Simulation summary

Ag1 O4 P1 Sr1 in I-4 | r2SCAN+D3(BJ) | reciprocal of the direction-averaged inverse hole effective mass: 6.653 m₀
Au2 Ba1 Sn1 Sr1 in C2 | r²SCAN | V/N: 29.0 Å³ per atom
CoPt7 in Fm-3m | PET-OMat-S (machine-learned potential) | longitudinal sound velocity vl (polycrystalline): 3.967 km/s | transverse acoustic velocity vT in polycrystalline form: 1.798 km/s | Debye temperature (elastic): 243.9 K
Fe1 Mo1 V2 in Fm-3m | HSE06 | bulk modulus B0: 249 GPa
W1 Zr5 in C2/m | r²SCAN | lowest zone-centre optic mode frequency (negative when imaginary): -41.29 cm^-1
Mg1 Te1 in F-43m, uniaxial strain ∥ [110]: +2% | r²SCAN | strain energy: 1.556 meV per atom | axial stress under uniaxial loading (tensile positive): 0.739 GPa
In1 La2 Si1 in Fm-3m, lattice fixed to that of La2InGa | r²SCAN | average nearest-neighbour interatomic distance: 3.353 Å | ⟨d⟩ from the Si site to its 8 NNs: 3.353 Å
Ag1 Cu1 Fr1 Rb1 Te2 in C2/m | HSE06 | calculated band-gap energy: 1.25 eV
Al5 Ru1 Ta1 Ti1 in P4/mmm | PBEsol | V/N: 15.2 Å³ per atom
As2 Cd1 in I4122 | PBEsol | V/N: 24.6 Å³ per atom
Ta5Ru in C2/m, +3% uniaxial strain along [010] | r²SCAN | average DOS within approximately ±0.2 eV of the Fermi level: 0.642 states/eV per atom | strain energy: 9.892 meV per atom | axial stress under uniaxial loading (tensile positive): 6.298 GPa
Al1 Cu2 Mo1 in P4mm | LDA (VWN) | average DOS within approximately ±0.2 eV of the Fermi level: 0.398 states/eV per atom | average band velocity magnitude at EF: 5.215 10⁵ m/s
Ga1 La4 Mg1 in P4/mmm | BEEF-vdW | E_f: -0.21 eV/atom
C3 Nb2 Ta1 in P-62c | HSE12 | average DOS within approximately ±0.4 eV of the Fermi level: 0.300 states/eV per atom | highest phonon frequency at q = 0 for the cell used in the calculation: 841.4 cm^-1
HgCd2S2Te in P3m1 | r2SCAN+D3(BJ)+SOC | E_f: -0.55 eV/atom
Ge1 Ni1 Ti1 in P4/nmm | PBEsol | V/N: 13.7 Å³ per atom